α-aluminum oxide (space group R-3c), Oᵢ-Ga_Al complex, charge -2 by r2SCAN (remark: such values missed their lab check) -> defect-induced change in the 1s binding energy of one oxygen atom 0.3 Å from the center of the defect (initial-state model, relative to the perfect crystal) -2.02 eV, defect-induced change in the 1s binding energy of one oxygen atom 1.8 Å from the center of the defect (initial-state model, relative to the perfect crystal) -2.11 eV, defect-induced change in the 1s binding energy of one oxygen atom 2.4 Å from the center of the defect (initial-state model, relative to the perfect crystal) -1.27 eV, defect-induced change in the 1s binding energy of one oxygen atom 2.5 Å from the center of the defect (initial-state model, relative to the perfect crystal) -0.98 eV, defect-induced change in the 1s binding energy of one oxygen atom 3.2 Å from the center of the defect (initial-state model, relative to the perfect crystal) -0.24 eV, defect-induced change in the 1s binding energy of one oxygen atom 3.4 Å from the center of the defect (initial-state model, relative to the perfect crystal) -1.55 eV
monoclinic HfO2 (space group P21/c), Br on O's site, charge +1, on the O site with 3 Hf at 2.04 to 2.14 Å by r2SCAN (remark: such values missed their lab check) -> defect-induced change in the 1s binding energy of one oxygen atom 2.6 Å from the center of the defect (initial-state model, relative to the perfect crystal) 0.11 eV, initial-state O 1s core-level binding-energy shift relative to the perfect crystal (single atom 2.7 Å from the defect center, lower value of the 2 inequivalent sites at that distance) -0.02 eV, initial-state O 1s core-level binding energy shift relative to the pristine crystal for an atom 2.7 Å from the defect center (higher value of 2 inequivalent site types at that distance) 0.24 eV, defect-induced change in the 1s binding energy of one oxygen atom 2.8 Å from the center of the defect (initial-state model, relative to the perfect crystal) 0.19 eV, initial-state O 1s core-level binding-energy shift relative to the perfect crystal (single atom 2.9 Å from the defect center, lower value of the 2 inequivalent sites at that distance) 0.14 eV, mean O 1s BE shift vs. defect-free bulk in the initial-state approximation (2 atoms 2.9 Å from the defect centre, higher-valued of 2 groups at this distance) 0.24 eV